DFT results

Q: What does r2SCAN give for La4IrZn (space group F-43m)?
A: The nearest neighbours (La–Ir) is 2.91 Å, the nearest neighbours (Zn–Zn) is 2.99 Å and the nearest neighbours (La–Zn) is 3.50 Å.

Task: estimate the r²SCAN+rVV10 result for Sb₂OF₈ (space group C2/m, monoclinic).
Answer: nearest neighbours (Sb–F) 1.85 Å and nearest neighbours (Sb–O) 1.88 Å

Q: What does r²SCAN+rVV10 give for NaBeInCl₄ (space group P2₁/m, monoclinic)?
A: The nearest neighbours (Be–Cl) is 2.02 Å, the nearest neighbours (Na–Cl) is 2.75 Å and the nearest neighbours (In–Cl) is 3.06 Å.

Q: What does r2SCAN give for Sc4BSeS2 (space group I-4m2)?
A: The nearest neighbours (Sc–B) is 2.36 Å, the nearest neighbours (Sc–S) is 2.58 Å and the nearest neighbours (Sc–Se) is 2.62 Å.